- Ti2Ag2NiCuZn2 (#115): vdW-DF3-opt1 density of states within about 0.2 eV of the Fermi level 0.680 states/eV per atom
- NaSrP (#216): r2SCAN volume 29 Å³/atom
- P4Te3 (#166), P = 1.5 GPa: rVV10 volume 23 Å³/atom
- sodium orthotantalate (#12): LDA formation energy -2.5 eV/atom